Calculated properties

DFT-r2SCAN run on glassy Si₀.₅₆Al₀.₄₄O₁.₇₈ (remark: a learned potential made the glass) finished: calculated bandgap energy with band tails included = 4.705 eV
DFT-HSE06 run on Si0.62Y0.38O1.63N0.12 glass (remark: a learned potential made the glass) finished: calculated bandgap energy with band tails included = 5.164 eV
DFT-HSE06 run on glassy magnesium silicon oxynitride (Mg₀.₅₆Si₀.₄₄O₀.₇₃₅N₀.₄₇) (remark: a learned potential made the glass) finished: calculated bandgap energy with band tails included = 3.995 eV
DFT-HSE06 run on glassy silicon lanthanum scandium oxynitride (Si₀.₄₉La₀.₂₉Sc₀.₂₂O₁.₄₄₉N₀.₁₉₈) (remark: a learned potential made the glass) finished: calculated bandgap energy with band tails included = 4.930 eV
DFT-HSE06 run on glassy magnesium silicon oxynitride (Mg₀.₅₉Si₀.₄₁O₁.₂₀₉N₀.₁₃₄) (remark: a learned potential made the glass) finished: calculated bandgap energy with band tails included = 4.387 eV
DFT-HSE06 run on glassy strontium silicon scandium oxynitride (Sr₀.₅₁Si₀.₃₉Sc₀.₁O₀.₈₄₄N₀.₃₉₇) (remark: a learned potential made the glass) finished: calculated bandgap energy with band tails included = 3.459 eV
DFT-HSE06 run on glassy silicon aluminum scandium oxynitride (Si₀.₆₉Al₀.₂₄Sc₀.₀₇O₁.₀₆₁N₀.₅₂₃) (remark: a learned potential made the glass) finished: calculated bandgap energy with band tails included = 4.290 eV
DFT-HSE06 run on glassy silicon yttrium lanthanum oxynitride (Si₀.₄₄Y₀.₄₂La₀.₁₄O₀.₉₃₃N₀.₅₂₅) (remark: a learned potential made the glass) finished: calculated bandgap energy with band tails included = 4.183 eV
DFT-HSE06 run on glassy silicon aluminum scandium oxynitride (Si₀.₄₆Al₀.₃₈Sc₀.₁₆O₁.₁₉₅N₀.₃₅₇) (remark: a learned potential made the glass) finished: calculated bandgap energy with band tails included = 4.491 eV
DFT-HSE06 run on glassy Si₀.₆₈Al₀.₂₂Sc₀.₁O₁.₈₄ (remark: a learned potential made the glass) finished: calculated bandgap energy with band tails included = 5.595 eV
DFT-HSE06 run on glassy silicon yttrium aluminum oxynitride (Si₀.₇₄Y₀.₁₈Al₀.₀₈O₁.₆₅₄N₀.₁₄₄) (remark: a learned potential made the glass) finished: calculated bandgap energy with band tails included = 5.157 eV
DFT-HSE06 run on Si0.83Y0.12La0.05O1.21N0.47 glass (remark: a learned potential made the glass) finished: calculated bandgap energy with band tails included = 4.629 eV
DFT-r2SCAN run on Si0.45Y0.39Ta0.16O1.26N0.42 glass (remark: a learned potential made the glass) finished: calculated bandgap energy with band tails included = 3.136 eV
DFT-HSE06 run on glassy silicon tantalum titanium oxynitride (Si₀.₇₁Ta₀.₁₉Ti₀.₁O₁.₀₆₉N₀.₆₈₄) (remark: a learned potential made the glass) finished: calculated bandgap energy with band tails included = 3.295 eV
DFT-HSE06 run on amorphous Si45La32Y12Al11 oxide (remark: a learned potential made the glass) finished: calculated bandgap energy with band tails included = 5.703 eV
DFT-HSE06 run on amorphous Al63Si37 oxynitride with 29% N (remark: a learned potential made the glass) finished: calculated bandgap energy with band tails included = 4.365 eV